Formula  System  Theory  Remark  C_Q(¹⁷O) [MHz]
low-density a-InGaZnO4 model with ρ = 4.75 g·cm⁻³  O atom (bonded to 2 In and 2 Zn; 2.76 Å from the defect) at an O vacancy (charge 0; the missing O was bonded to 3 In; nearest metals In at 1.7 Å, In at 1.9 Å, In at 2.0 Å, Zn at 3.1 Å and Zn at 3.4 Å)  HSE06 on r2SCAN geometries  such values missed their lab check; a learned potential made the glass  -2.00